LaIr₂Al₂ (space group P4/nmm), (1 0 0) surface plane, 12.8 Å thick
functional: DFT (PBEsol)
density of electronic states g(E) within roughly 0.2 eV on either side of the Fermi level: 0.578 states/eV per atom

TiNbCAs (space group P-3m1), (11-20) surface, 6.5 Å film
functional: r2SCAN+D3(BJ)-ATM
specific surface energy: 2.55 J m⁻²

LaNiO₃ (space group R3̄c), Y-on-La substitution, 1/8 substitution
functional: hybrid DFT (HSE06)
net spin magnetisation per cell: 8 μB
max. atomic spin moment m_s: 1.231 μB

SrIr4Ga2Ge4, (001) film, about 9 Å thick (on the ordered crystal's own axes), with Sn for the outermost Ge
functional: hybrid DFT (HSE06)
remark: doubtful: this k-mesh is coarse for a metal
E_vac − E_F: 4.78 eV

HfTa₃Si₂ (space group Fmm2), neutral Ta vacancy (next to 3 Hf, 4 Si and 8 Ta), 36-site supercell
functional: hybrid DFT (HSE06)
density of electronic states g(E) within roughly 0.4 eV on either side of the Fermi level: 0.418 states/eV per atom

C15 TiCo₂ (space group Fd3̄m), Ag-on-Ti substitution, 1/16 substitution
functional: DFT (LDA)
density of electronic states g(E) within roughly 0.4 eV on either side of the Fermi level: 1.386 states/eV per atom

In3GaSeS3 (space group Pm), Si substituting for In (next to 1 In and 3 S), 1 in 12
functional: r2SCAN+rVV10
substitution energy E_sub: 1.68 eV

TiIrAl₅ (space group P4/mmm), Ag-on-Ir substitution, 1/4 substitution
functional: DFT (LDA)
density of electronic states g(E) within roughly 0.4 eV on either side of the Fermi level: 0.481 states/eV per atom

CoPt₂Cu₂ (space group R3̄m)
functional: EAM (force field)
Hill shear modulus: 49.16 GPa
aggregate Young's modulus Y (VRH): 134.4 GPa
C11: 264.1 GPa
C12: 144.1 GPa
C13: 112.7 GPa
C33: 255.0 GPa

HfNb₃CN₂ (space group Imm2), (0 1 0) surface plane, 11.1 Å thick
functional: DFT (PBEsol)
E_vac − E_F: 3.35 eV

Hf₄NbC₂N₃ (space group I4mm), neutral C vacancy (next to 2 Hf and 4 Nb), 50-site supercell
functional: DFT (PBEsol)
density of electronic states g(E) within roughly 0.4 eV on either side of the Fermi level: 0.296 states/eV per atom

ordered In₀.₅Ga₀.₂₅Al₀.₂₅Te (space group C2)
functional: r2SCAN+rVV10+SOC
calculated bandgap: 0.66 eV

ZrTaIr2Si2 (space group P21/m), Ge substituting for Si (9-fold site), 1 in 8
functional: hybrid DFT (HSE06)
density of electronic states g(E) within roughly 0.4 eV on either side of the Fermi level: 0.359 states/eV per atom

Ir₈Cu (space group I4/mmm), (1 0 0) surface plane, 12.1 Å thick
functional: r2SCAN+SOC
E_vac − E_F: 4.86 eV

Na3LaCl6 (space group R-3)
functional: hybrid DFT (HSE06)
calculated bandgap: 6.74 eV

CaRh₂B₂ (space group Fddd)
functional: DFT (r2SCAN)
density of electronic states g(E) within roughly 0.2 eV on either side of the Fermi level: 0.180 states/eV per atom

ordered In₀.₅Al₀.₅Se (space group R3m)
functional: DFT (PBEsol)
lattice parameter along the a axis: 3.713 Å
unit-cell edge length c: 22.68 Å

PdPtGe (space group P31m)
functional: MS2
density of electronic states g(E) within roughly 0.4 eV on either side of the Fermi level: 0.226 states/eV per atom

Ba5Bi2O2 (space group C2/m)
functional: DFT (r2SCAN)
lattice parameter along the a axis: 14.28 Å
unit cell dimension b: 5.618 Å
unit-cell edge length c: 8.158 Å

ordered W₀.₂₅Mo₀.₇₅P₁.₅Sb₀.₂₅As₀.₂₅ (space group Cm)
functional: DFT (r2SCAN)
V/N: 15.9 Å³ per atom

RuCo2Rh3Al6 (space group Pmm2)
functional: MACE-MPA-0 (machine-learned potential)
θ_D^el: 557.8 K

K2SO3 (space group P-3m1), Ra substituting for K (site 3 of 3), 1 in 12
functional: HISS
net spin magnetisation per cell: 1 μB
max. atomic spin moment m_s: 0.089 μB

Mg₃NiIn₃Ge₂ (space group P6̄2m), (101̄0) surface plane, 6.3 Å thick
functional: hybrid DFT (HSE06)
calculated bandgap: 0.00 eV

rhombohedral LaCuO₃, Nb-on-La substitution, 1/8 substitution
functional: hybrid DFT (HSE06)
density of electronic states g(E) within roughly 0.4 eV on either side of the Fermi level: 0.195 states/eV per atom